First-principles data

YNi2B2C (space group I4/mmm) / r²SCAN / D(E) averaged from about 0.2 eV below to about 0.2 eV above EF: 0.483 states/eV per atom
MgHfAs2(11-20) surface (space group R-3m), slab thickness = 11.4 Å / MS1 / workfunction: 4.3 eV